crystal & symmetry & method & result \\
\hline
Ga2ZnPt & Cmcm, no. 63 & r2SCAN & avg. Bader vol. (Pt) 21.6 Å³; avg. Bader vol. (Zn) 13.6 Å³; avg. Bader vol. (Ga) 14.7 Å³ \\
Ga3La10Sb3 & P-62m, no. 189 & r2SCAN & avg. Bader vol. (La) 29.0 Å³; avg. Bader vol. (Ga) 37.4 Å³; avg. Bader vol. (Sb) 41.0 Å³ \\
ferroelectric ammonium sulfate & - & r2SCAN+rVV10 & avg. Bader vol. (N) 15.2 Å³; avg. Bader vol. (H) 2.5 Å³; avg. Bader vol. (S) 3.5 Å³; avg. Bader vol. (O) 16.6 Å³ \\
ZnGaON & P1 & r2SCAN & avg. Bader vol. (Zn) 10.6 Å³; avg. Bader vol. (Ga) 9.3 Å³; avg. Bader vol. (O) 13.1 Å³; avg. Bader vol. (N) 13.8 Å³ \\
PbTe5O11 & C2/c, no. 15 & r2SCAN & avg. Bader vol. (Pb) 22.1 Å³; avg. Bader vol. (Te) 18.2 Å³; avg. Bader vol. (O) 14.7 Å³ \\
BiMg2SrSb & P3m1, no. 156 & r2SCAN+rVV10 & avg. Bader vol. (Sr) 21.1 Å³; avg. Bader vol. (Mg) 8.0 Å³; avg. Bader vol. (Bi) 59.1 Å³; avg. Bader vol. (Sb) 57.8 Å³ \\
CuNi6Sb & P-6m2, no. 187 & r2SCAN & avg. Bader vol. (Ni) 11.1 Å³; avg. Bader vol. (Cu) 11.2 Å³; avg. Bader vol. (Sb) 15.7 Å³ \\
ZnCu2SiTeS3 & Cm, no. 8 & r2SCAN & avg. Bader vol. (Cu) 14.2 Å³; avg. Bader vol. (Zn) 14.0 Å³; avg. Bader vol. (Si) 8.6 Å³; avg. Bader vol. (Te) 33.2 Å³; avg. Bader vol. (S) 24.8 Å³ \\
NpAgLiCl6 & P-31c, no. 163 & r2SCAN+U & avg. Bader vol. (Li) 3.7 Å³; avg. Bader vol. (Ag) 19.9 Å³; avg. Bader vol. (Np) 18.4 Å³; avg. Bader vol. (Cl) 30.6 Å³ \\
GdCuSe2O6Cl & P-1, no. 2 & r2SCAN+U & avg. Bader vol. (Gd) 14.5 Å³; avg. Bader vol. (Cu) 10.5 Å³; avg. Bader vol. (Se) 16.2 Å³; avg. Bader vol. (Cl) 27.8 Å³; avg. Bader vol. (O) 14.0 Å³ \\
Nb5Ta11 & Pm, no. 6 & r2SCAN & avg. Bader vol. (Ta) 18.4 Å³; avg. Bader vol. (Nb) 17.1 Å³ \\
RbNaRuO4 & P21/m & r2SCAN & avg. Bader vol. (Rb) 26.9 Å³; avg. Bader vol. (Na) 9.0 Å³; avg. Bader vol. (Ru) 12.4 Å³; avg. Bader vol. (O) 18.9 Å³ \\